r2SCAN+rVV10 predicts that C4H14N2O11S2U (C2/c, #15) has a bulk modulus of 37 GPa.